First-principles data

At the PET-OMat-S (machine-learned potential) level, InGa2P3 (space group I-4m2) (+1.5% biaxial strain in the (001) plane) shows a total energy per atom referenced to zero strain of 3.268 meV per atom and an average in-plane stress (tensile positive) of 1.527 GPa.

According to MACE-MPA-0 (machine-learned potential), HfAl2Mn3 (space group P4/mmm) (+3.6% shear deformation between [100] and [001]) has a total energy per atom referenced to zero strain of 5.308 meV per atom and a shearing stress of 3.308 GPa.

At the DFT (LDA) level, AlBiSe (space group P21/m) (uniaxial strain ε = +2.4% along [010]) shows a total energy per atom referenced to zero strain of 2.982 meV per atom and a uniaxial stress (+ tensile, − compressive) of 1.428 GPa.

According to MACE-MPA-0 (machine-learned potential), Co2PdSn4 (space group R-3m) (+0.75% biaxial strain in the (0001) plane) has a total energy per atom referenced to zero strain of 0.964 meV per atom and an average in-plane stress (tensile positive) of 1.062 GPa.

According to DFT (r2SCAN), SiGe (space group Imm2) ((001) biaxial strain, ε = -2.4%) has a total energy per atom referenced to zero strain of 13.97 meV per atom and an average in-plane stress (tensile positive) of -4.128 GPa.

According to PET-OMat-S (machine-learned potential), cubic GaAs (+1.5% shear deformation between [110] and [001]) has a total energy per atom referenced to zero strain of 0.883 meV per atom and a shearing stress of 0.759 GPa.

At the r2SCAN+D4 level, Cu2GaBTe4 (space group I-4) (+1% uniaxial strain along [100]) shows a total energy per atom referenced to zero strain of 0.476 meV per atom and a uniaxial stress (+ tensile, − compressive) of 0.644 GPa.

According to PET-MAD-S 1.6 (machine-learned potential), CaMgO2 (space group Pmmn) ((001) biaxial strain, ε = +1.6%) has a total energy per atom referenced to zero strain of 5.174 meV per atom and an average in-plane stress (tensile positive) of 4.380 GPa.

According to MACE-MPA-0 (machine-learned potential), K2SeS (space group P63mc) ((0001) biaxial strain, ε = +4.5%) has a total energy per atom referenced to zero strain of 16.07 meV per atom and an average in-plane stress (tensile positive) of 1.626 GPa.

At the rVV10 level, Mo2W2Se7S (space group Cm) (uniaxial ε_[001] = -1.5%, ε⊥ = 0) shows a total energy per atom referenced to zero strain of 2.643 meV per atom and a uniaxial stress (+ tensile, − compressive) of -2.735 GPa.

At the GFN1-xTB (tight binding) level, GaAl5PAs5 (space group P3m1) ((0001) biaxial strain, ε = +1.2%) shows a total energy per atom referenced to zero strain of 2.727 meV per atom and an average in-plane stress (tensile positive) of 1.624 GPa.

At the MACE-MPA-0 (machine-learned potential) level, MgCdZn3S5 (space group R3m) (uniaxial strain ε = +2% along [1-100]) shows a total energy per atom referenced to zero strain of 1.841 meV per atom and a uniaxial stress (+ tensile, − compressive) of 1.356 GPa.